Simulation summary

When an O atom (bonded to 3 In; to 3 In and 1 Ga without the defect; 2.88 Å from the defect) at an O vacancy holding one H (charge +1; as H on metal; the missing O was bonded to 2 In and 2 Zn; nearest metals In at 2.1 Å, In at 2.3 Å, Zn at 2.5 Å, Zn at 3.1 Å and In at 3.7 Å) in amorphous multicomponent oxide with In, Ga and Zn cations in a mole ratio of 2:1:2 is calculated with r2SCAN (remark: such values missed their lab check; a learned potential made the glass; the sign means little, as η is near 1), the ¹⁷O quadrupole coupling C_Q (eQV_zz/h) is 3.44 MHz and the ηQ is 0.94.

When an O atom (bonded to 1 In, 1 Ga and 1 Zn; 3.13 Å from the defect) at an O vacancy holding two H (charge +2; as one H on metal and a hydroxyl; the missing O was bonded to 2 In, 1 Ga and 1 Zn; nearest metals Ga at 1.7 Å, Zn at 2.0 Å, In at 2.6 Å, In at 2.9 Å and Ga at 3.1 Å) in low-density non-crystalline InGaZnO4 (mass density 5.53 g/cm³) is calculated with r2SCAN (remark: such values missed their lab check; a learned potential made the glass), the ¹⁷O quadrupole coupling C_Q (eQV_zz/h) is 5.88 MHz and the ηQ is 0.21.

We ran r2SCAN on an O atom (bonded to 1 In and 2 Ga; 2.60 Å from the defect) at interstitial H (charge +1; as a hydroxyl; nearest metals Ga at 2.5 Å, Ga at 2.6 Å, In at 2.7 Å, In at 2.8 Å and In at 2.9 Å) in indium gallium oxide (amorphous, 2 In per 1 Ga) (remark: such values missed their lab check; a learned potential made the glass) and found that its ¹⁷O quadrupole coupling C_Q (eQV_zz/h) is 4.53 MHz and its ηQ is 0.27.

When an O atom (bonded to 3 In and 1 Zn; 2.91 Å from the defect) at an O vacancy holding two H (charge 0; as two H on metals; the missing O was bonded to 1 In and 3 Zn; nearest metals Zn at 1.9 Å, Zn at 2.1 Å, Zn at 2.2 Å, In at 2.3 Å and Zn at 3.0 Å) in indium zinc oxide (amorphous, 1 In per 3 Zn) is calculated with LAK on r²SCAN geometries (remark: such values missed their lab check; a learned potential made the glass), the ¹⁷O quadrupole coupling C_Q (eQV_zz/h) is -1.76 MHz.

When an O atom (bonded to 4 Zn at 1.95 to 2.02 Å) in gallium zinc oxide (amorphous, 1 Ga per 2 Zn) (defect-free, melt-quenched sample 2) is calculated with r²SCAN with semicore states (remark: such values missed their lab check; a learned potential made the glass), the ¹⁷O quadrupole coupling C_Q (eQV_zz/h) is 3.97 MHz.

We ran LAK on r²SCAN geometries on an O atom (bonded to 3 In at 2.05 to 2.22 Å) in indium gallium oxide (amorphous, 3 In per 1 Ga) (defect-free, melt-quenched sample 4) (remark: such values missed their lab check; a learned potential made the glass) and found that its ¹⁷O quadrupole coupling C_Q (eQV_zz/h) is 5.52 MHz.

When an O atom (bonded to 1 In, 1 Ga and 1 Zn; 3.93 Å from the defect) at an O vacancy holding one H (charge +1; as H on metal; the missing O was bonded to 1 Ga and 2 Zn; nearest metals Ga at 1.8 Å, Zn at 1.9 Å, Zn at 2.3 Å, Zn at 2.6 Å and Ga at 3.3 Å) in amorphous multicomponent oxide with In, Ga and Zn cations in a mole ratio of 1:3:6 is calculated with LAK on r²SCAN geometries (remark: such values missed their lab check; a learned potential made the glass), the ¹⁷O quadrupole coupling C_Q (eQV_zz/h) is 5.01 MHz.

We ran r2SCAN on an O atom (bonded to 2 In and 2 Zn; 3.11 Å from the defect) at an O vacancy holding two H (charge 0; as two H on metals; the missing O was bonded to 3 In and 1 Zn; nearest metals In at 2.0 Å, In at 2.5 Å, Zn at 2.5 Å, In at 2.7 Å and In at 2.8 Å) in amorphous In-Ga-Zn oxide (In:Ga:Zn = 5:1:3) (remark: such values missed their lab check; a learned potential made the glass; includes a lasting rearrangement of the glass) and found that its ¹⁷O quadrupole coupling C_Q (eQV_zz/h) is 2.74 MHz and its ηQ is 0.09.

We ran HSE06 on r²SCAN geometries on an O atom (bonded to 1 In and 2 Ga; 2.71 Å from the defect) at an O vacancy holding one H (charge +1; as H on metal; the missing O was bonded to 2 In and 1 Ga; nearest metals Ga at 1.7 Å, In at 2.1 Å, In at 3.3 Å, In at 3.5 Å and Ga at 3.6 Å) in amorphous multicomponent oxide with In, Ga and Zn cations in a mole ratio of 2:3:1 (remark: such values missed their lab check; a learned potential made the glass) and found that its ¹⁷O quadrupole coupling C_Q (eQV_zz/h) is 5.54 MHz.

We ran r2SCAN on an O atom (bonded to 2 In and 2 Zn; 3.80 Å from the defect) at interstitial H (charge +1; as a hydroxyl; nearest metals Zn at 2.4 Å, Zn at 2.6 Å, Zn at 2.6 Å, In at 2.7 Å and In at 2.8 Å) in amorphous In-Zn oxide (In:Zn = 1:2) (remark: such values missed their lab check; a learned potential made the glass) and found that its ¹⁷O quadrupole coupling C_Q (eQV_zz/h) is -3.73 MHz and its ηQ is 0.69.

We ran HSE06 on r²SCAN geometries on an O atom (bonded to 2 In and 1 Zn; 2.77 Å from the defect) at interstitial H (charge +1; as a hydroxyl; nearest metals In at 2.5 Å, Zn at 2.5 Å, In at 2.7 Å, In at 2.7 Å and Zn at 2.7 Å) in amorphous In-Ga-Zn oxide (In:Ga:Zn = 1:1:2) (remark: such values missed their lab check; a learned potential made the glass) and found that its ¹⁷O quadrupole coupling C_Q (eQV_zz/h) is 6.32 MHz.

We ran HSE06 on r²SCAN geometries on an O atom (bonded to 3 In and 1 Zn; 2.99 Å from the defect) at interstitial H (charge -1; as a hydroxyl; nearest metals Zn at 2.5 Å, In at 2.5 Å, In at 2.5 Å, In at 2.7 Å and Zn at 2.9 Å) in amorphous multicomponent oxide with In, Ga and Zn cations in a mole ratio of 4:2:3 (remark: such values missed their lab check; a learned potential made the glass; it may ionize in a larger cell; metals trap two of the electrons, and in HSE06 such forms are almost never as stable as charge +1; the sign means little, as η is near 1) and found that its ¹⁷O quadrupole coupling C_Q (eQV_zz/h) is -2.38 MHz.